Calculated properties

Crystal; Symmetry; Theory; Result
BaAgScSe3; Cmcm; r2SCAN+rVV10; "number of 4d electrons per silver atom in filled states 9.7; occupied Ag 4d band centre relative to the VBM -4.24 eV; number of 5p electrons per barium atom in filled states 6.0; occupied Ba 5p band centre relative to the VBM -13.07 eV; number of 3d electrons per scandium atom in filled states 1.6; number of 4p electrons per selenium atom in filled states 5.0"
Ni2GaAl2; P-3m1; r²SCAN; "number of 3d electrons per nickel atom in filled states 8.9; occupied Ni 3d band centre relative to EF -2.38 eV; number of 4s electrons per gallium atom in filled states 1.1; occupied Ga 4s band centre relative to EF -7.35 eV; number of 4p electrons per gallium atom in filled states 2.4; occupied Ga 4p band centre relative to EF -4.17 eV"
Fe4Co8AlSi3; R-3m; r²SCAN; "number of 3d electrons per iron atom in filled states 6.6; occupied Fe 3d band centre relative to EF -3.83 eV; number of 3d electrons per cobalt atom in filled states 7.9; occupied Co 3d band centre relative to EF -2.78 eV; number of 3p electrons per aluminum atom in filled states 2.7; occupied Al 3p band centre relative to EF -4.23 eV"
C9H13NO6S; P2_1; r2SCAN+rVV10; "number of 2p electrons per carbon atom in filled states 2.8; occupied C 2p band centre relative to the VBM -4.36 eV; number of 1s electrons per hydrogen atom in filled states 0.6; occupied H 1s band centre relative to the VBM -5.76 eV; number of 2p electrons per oxygen atom in filled states 4.8; occupied O 2p band centre relative to the VBM -3.21 eV"
Ba2Pd6ZnIn; R-3; r²SCAN; "number of 5s electrons per indium atom in filled states 1.3; occupied In 5s band centre relative to EF -5.90 eV; number of 5p electrons per indium atom in filled states 2.3; occupied In 5p band centre relative to EF -2.49 eV"
Sr2Cr2OSe2F2; I4/mmm; r²SCAN; "number of 3d electrons per chromium atom in filled states 4.6; occupied Cr 3d band centre relative to the VBM -2.32 eV; number of 2p electrons per oxygen atom in filled states 5.1; occupied O 2p band centre relative to the VBM -5.75 eV; number of 4p electrons per selenium atom in filled states 5.1; occupied Se 4p band centre relative to the VBM -3.68 eV"
Li2CoSnO4; C2; r2SCAN+U; "number of 2p electrons per oxygen atom in filled states 5.2; occupied O 2p band centre relative to the VBM -3.17 eV"
NaMg2CoH8; P-3m1; r²SCAN; "number of 3d electrons per cobalt atom in filled states 8.1; occupied Co 3d band centre relative to the VBM -2.01 eV; number of 1s electrons per hydrogen atom in filled states 1.4; occupied H 1s band centre relative to the VBM -3.28 eV"
CsUVO6; P2_1/c; r²SCAN; "number of 5p electrons per cesium atom in filled states 6.0; occupied Cs 5p band centre relative to the VBM -5.80 eV; number of 6d electrons per uranium atom in filled states 1.6; occupied U 6d band centre relative to the VBM -3.19 eV; number of 5f electrons per uranium atom in filled states 2.6; occupied U 5f band centre relative to the VBM -1.64 eV"
Y2MgS3; I4/mmm; r²SCAN; "number of 4d electrons per yttrium atom in filled states 2.2; number of 3p electrons per sulfur atom in filled states 4.9; occupied S 3p band centre relative to EF -5.16 eV"
Ac2Au3Al4Ge; P-4m2; r²SCAN; "number of 3p electrons per aluminum atom in filled states 2.2; occupied Al 3p band centre relative to EF -3.32 eV; number of 4s electrons per germanium atom in filled states 1.3; occupied Ge 4s band centre relative to EF -8.62 eV; number of 4p electrons per germanium atom in filled states 2.8; occupied Ge 4p band centre relative to EF -3.51 eV"
SnAs4Te7; P-3m1; r2SCAN+rVV10; "number of 5s electrons per tin atom in filled states 1.8; occupied Sn 5s band centre relative to the VBM -6.32 eV; number of 5p electrons per tin atom in filled states 2.0; occupied Sn 5p band centre relative to the VBM -4.18 eV; number of 4s electrons per arsenic atom in filled states 1.9; occupied As 4s band centre relative to the VBM -10.95 eV"
Tl4InF5; I4; r²SCAN; "number of 5p electrons per indium atom in filled states 0.8; occupied In 5p band centre relative to the VBM -4.13 eV; number of 2p electrons per fluorine atom in filled states 5.6; occupied F 2p band centre relative to the VBM -4.51 eV"
RhVO4; I4_1md; r²SCAN; "number of 4d electrons per rhodium atom in filled states 7.1; occupied Rh 4d band centre relative to the VBM -3.30 eV; number of 3d electrons per vanadium atom in filled states 2.9; occupied V 3d band centre relative to the VBM -4.60 eV; number of 2p electrons per oxygen atom in filled states 4.8; occupied O 2p band centre relative to the VBM -4.66 eV"
DyAu2Si2; I4/mmm; r²SCAN; "number of 5d electrons per dysprosium atom in filled states 2.2; occupied Dy 5d band centre relative to EF -3.12 eV; number of 5d electrons per gold atom in filled states 9.6; occupied Au 5d band centre relative to EF -5.94 eV; number of 3p electrons per silicon atom in filled states 3.2; occupied Si 3p band centre relative to EF -4.43 eV"
Ba2AuScO4; P4/mmm; r²SCAN; "number of 5p electrons per barium atom in filled states 5.9; occupied Ba 5p band centre relative to the VBM -11.32 eV; number of 5d electrons per gold atom in filled states 9.4; occupied Au 5d band centre relative to the VBM -3.28 eV; number of 3d electrons per scandium atom in filled states 1.3; occupied Sc 3d band centre relative to the VBM -2.49 eV"
Sr2LaMg9; R-3m; r²SCAN; "number of 5d electrons per lanthanum atom in filled states 2.8; occupied La 5d band centre relative to EF -1.15 eV; number of 4f electrons per lanthanum atom in filled states 0.1; occupied La 4f band centre relative to EF -0.71 eV"
Ba5Ga2Al3Ge; P-6m2; r²SCAN; "number of 3p electrons per aluminum atom in filled states 2.5; occupied Al 3p band centre relative to EF -2.55 eV; number of 4s electrons per germanium atom in filled states 1.7; occupied Ge 4s band centre relative to EF -6.96 eV; number of 4p electrons per germanium atom in filled states 4.2; occupied Ge 4p band centre relative to EF -0.76 eV"
La2CuPdO6; P21/c; r2SCAN+U; "number of 4d electrons per palladium atom in filled states 7.9; occupied Pd 4d band centre relative to the VBM -3.55 eV; number of 2p electrons per oxygen atom in filled states 4.9; occupied O 2p band centre relative to the VBM -2.44 eV"
BaZn2SnBi; P4/nmm; r2SCAN+rVV10; "number of 5p electrons per barium atom in filled states 6.0; occupied Ba 5p band centre relative to EF -14.24 eV; number of 3d electrons per zinc atom in filled states 10; occupied Zn 3d band centre relative to EF -7.76 eV; number of 5s electrons per tin atom in filled states 1.7; occupied Sn 5s band centre relative to EF -7.67 eV"
BiCd4O(BO3)3; Cm; r²SCAN; "number of 2p electrons per boron atom in filled states 1.1; occupied B 2p band centre relative to the VBM -4.96 eV; number of 2p electrons per oxygen atom in filled states 5.1; occupied O 2p band centre relative to the VBM -3.26 eV"
MgGaAl; F-43m; r²SCAN; "number of 4s electrons per gallium atom in filled states 1.2; occupied Ga 4s band centre relative to EF -7.38 eV; number of 4p electrons per gallium atom in filled states 3.1; occupied Ga 4p band centre relative to EF -3.16 eV; number of 3p electrons per aluminum atom in filled states 2.2; occupied Al 3p band centre relative to EF -3.69 eV"
Co7Ir3; Amm2; r²SCAN; "number of 3d electrons per cobalt atom in filled states 7.7; occupied Co 3d band centre relative to EF -2.97 eV; number of 5d electrons per iridium atom in filled states 8.0; occupied Ir 5d band centre relative to EF -3.65 eV"
Mg3Ir; P6_3/mmc; r²SCAN; "number of 5d electrons per iridium atom in filled states 8.9; occupied Ir 5d band centre relative to EF -2.22 eV"
C4H8Br2O2Zn; P2_1/c; r2SCAN+rVV10; "number of 2p electrons per oxygen atom in filled states 4.5; occupied O 2p band centre relative to the VBM -4.50 eV; number of 4p electrons per bromine atom in filled states 5.6; occupied Br 4p band centre relative to the VBM -0.76 eV"
PtCuGa2; P-1; r²SCAN; "number of 4p electrons per gallium atom in filled states 2.2; occupied Ga 4p band centre relative to EF -4.14 eV"
C7H9CuNO7P2; P-1; r2SCAN+rVV10; "number of 2p electrons per nitrogen atom in filled states 3.4; occupied N 2p band centre relative to the VBM -7.01 eV; number of 1s electrons per hydrogen atom in filled states 0.6; occupied H 1s band centre relative to the VBM -6.26 eV; number of 3d electrons per copper atom in filled states 9.2; occupied Cu 3d band centre relative to the VBM -1.96 eV"
CsKCuAs; P2_1/m; r2SCAN+rVV10; "number of 5p electrons per cesium atom in filled states 5.9; occupied Cs 5p band centre relative to the VBM -10.12 eV; number of 3p electrons per potassium atom in filled states 6.0; occupied K 3p band centre relative to the VBM -15.11 eV; number of 3d electrons per copper atom in filled states 9.8; occupied Cu 3d band centre relative to the VBM -2.22 eV"
Sr4OCl6; P6_3mc; r2SCAN+rVV10; "number of 2p electrons per oxygen atom in filled states 5.4; occupied O 2p band centre relative to the VBM -0.17 eV; number of 3p electrons per chlorine atom in filled states 5.8; occupied Cl 3p band centre relative to the VBM -2.07 eV"
Rb7EuFe6O2(PO4)8; P-1; r2SCAN+U; "number of 3d electrons per iron atom in filled states 5.6; occupied Fe 3d band centre relative to the VBM -5.63 eV; number of 3p electrons per phosphorus atom in filled states 1.0; occupied P 3p band centre relative to the VBM -5.23 eV; number of 2p electrons per oxygen atom in filled states 5.1; occupied O 2p band centre relative to the VBM -2.96 eV"
TlInGe2Br8; P-1; r2SCAN+rVV10; "number of 6s electrons per thallium atom in filled states 2.0; occupied Tl 6s band centre relative to the VBM -3.43 eV; number of 6p electrons per thallium atom in filled states 0.8; number of 5s electrons per indium atom in filled states 0.9; occupied In 5s band centre relative to the VBM -6.05 eV; number of 5p electrons per indium atom in filled states 1.5"
C6H5FeO5S; C2/c; r2SCAN+rVV10; "number of 2p electrons per oxygen atom in filled states 4.4; occupied O 2p band centre relative to the VBM -5.68 eV; number of 3p electrons per sulfur atom in filled states 4.1; occupied S 3p band centre relative to the VBM -3.16 eV"